| compound | case | theory | remark | result |
|---|---|---|---|---|
| CH$_{4}$ adsorbed on Ir(111) with a precoverage of 5.8 CH$_{3}$C nm⁻² | cell cross-section 1.03 nm^2 | r2SCAN+rVV10//rev-vdW-DF2 | the same calculation in rev-vdW-DF2 missed its lab check on clean surfaces | adsorption energy E$_{ads}$ (negative = bound) -0.26 eV; ΔE$_{ads}$ relative to the clean surface (positive = weaker adsorption) -0.07 eV |
| AlMe3 adsorbed on bare β-Mo2N(001) | non-dissociative adsorption, θ = 0.69 nm⁻² | r2SCAN+rVV10 | this method missed its lab check; counts from the monomer, though the vapour can be largely dimers; the surface is metastable, as it has a lower form | adsorption energy (negative if bound) -2.65 eV |
| N$_{2}$H$_{4}$ adsorbed on the Ru(10$\bar{1}$1) surface | - | optB88-vdW//rev-vdW-DF2 | the same calculation in rev-vdW-DF2 missed its lab check | adsorption energy E$_{ads}$ (negative = bound) -1.80 eV; formation energy w.r.t. NH$_{3}$(g) + H$_{2}$(g) 0.09 eV |
| CH$_{3}$CCH adsorbed on the Ni(111) surface | - | rev-vdW-DF2 | this method missed its lab check | adsorption energy E$_{ads}$ (negative = bound) -2.71 eV; formation energy w.r.t. CH$_{4}$(g) + H$_{2}$(g) 2.12 eV |
| O$_{3}$ on clean α-MoO$_{3}$(010) | non-dissociative adsorption, θ = 0.77 nm⁻² | rev-vdW-DF2//r2SCAN+rVV10 | - | adsorption energy (negative if bound) -0.16 eV |
| Al(CH3)3 adsorbed on Mo(321) | - | r2SCAN+rVV10//rev-vdW-DF2 | the same calculation in rev-vdW-DF2 missed its lab check; some starts fell apart, so it may be short-lived | adsorption energy E$_{ads}$ (negative = bound) -2.84 eV; E$_{form}$ (ref. Al(s), CH$_{4}$(g), H$_{2}$(g)) -0.66 eV |
| AlCl3 on a-Si3N4 with 4.3 F and 4.3 NH per nm² | 0.86 intact molecules per nm² | ωB97M-V//r2SCAN+rVV10 | not checked against measurements; one small patch, and a learned potential made the glass; counts from the monomer, though the vapour can be largely dimers; the surface is metastable, as it has a lower form | adsorption energy (negative if bound) -1.77 eV |
| iPrOH adsorbed on bare C54-TiSi2(001) | non-dissociative adsorption, θ = 0.64 nm⁻² | rev-vdW-DF2 | not checked against measurements; the thin slab distorts; the surface is metastable, as it has a lower form | adsorption energy (negative if bound) -1.23 eV |
| phenol adsorbed on α-cristobalite SiO2(101) with 2.4 OSiMe3 and 2.4 OH per nm² | coverage 0.61 per nm², intact | RPBE-D3//r2SCAN+rVV10 | not checked against measurements; distant slab atoms move, so it may depend on the cell's size; one of several forms of this termination | adsorption energy (negative if bound) -0.76 eV |
| NF$_{3}$ adsorbate on non-crystalline InGaZnO$_{4}$ with an areal density of 6.9 OH groups per nm² | non-dissociative adsorption, θ = 0.86 nm⁻² | RPBE-D3//r2SCAN+rVV10 | not checked against measurements; one small patch, and a learned potential made the glass; the surface is metastable, as it has a lower form; at best metastable, as a reacted form is lower in r2SCAN+rVV10 | adsorption energy (negative if bound) -0.15 eV |
| Al(Me-amd)(CH3)2 adsorbed on Al-terminated θ-CuAl2(001) | Me-amd: N,N'-dimethylacetamidinate | rev-vdW-DF2 | this method missed its lab check; some starts fell apart, so it may be short-lived | adsorption energy E$_{ads}$ (negative = bound) -1.77 eV; formation energy (reference phases: Al(s), CH$_{4}$(g), NH$_{3}$(g), H$_{2}$(g)) 2.82 eV |
| Ta(NtBu)(NEt2)3 adsorbed on amorphous HfO2 with 6.7 OH per nm² | non-dissociative adsorption, θ = 0.42 nm⁻² | RPBE-D3//r2SCAN+rVV10 | not checked against measurements; one small patch, and a learned potential made the glass; at best metastable, as a reacted form is lower in r2SCAN+rVV10 | adsorption energy (negative if bound) -1.55 eV |
| SiH(NMe2)3 adsorbed on Si0.5Ge0.5(100)-(2×1), with one H on each dimer atom | coverage 0.82 per nm², intact | rev-vdW-DF2//r2SCAN+rVV10 | not checked against measurements; one random arrangement of the alloy | adsorption energy (negative if bound) -0.53 eV |
| aniline adsorbed on hydroxylated anatase TiO2(001), with 4.7 terminal OH per nm² | non-dissociative adsorption, θ = 0.78 nm⁻² | rev-vdW-DF2//r2SCAN+rVV10 | not checked against measurements; the real surface's reconstruction is left out | adsorption energy (negative if bound) -0.88 eV |
| Ta(NMe2)5 adsorbed on a free monolayer of WSe2 | non-dissociative adsorption, θ = 0.66 nm⁻² | HSE06-D3//r2SCAN+rVV10 | not checked against measurements | adsorption energy (negative if bound) -1.22 eV |
| AlMe2Cl adsorbed on bare TaC(100) | coverage 0.78 per nm², intact | r2SCAN+rVV10 | this method missed its lab check; counts from the monomer, though the vapour can be largely dimers | adsorption energy (negative if bound) -2.43 eV |